DFT-PBEsol run on vanadium disilicide (P6222, No. 180), point defect B_{i} (remark: not checked against measurements) finished: formation energy above that of the most favorable B site, at the Si-rich extreme where the formation energy of a native defect falls to zero = 0.36 eV
DFT-PBEsol run on WSi2 (I4/mmm), off-center B on W's site (remark: not checked against measurements; only metastable, as the same atoms are lower as a pair) finished: formation energy above that of the most favorable B site, at the Si-rich extreme where the formation energy of a native defect falls to zero = 0.32 eV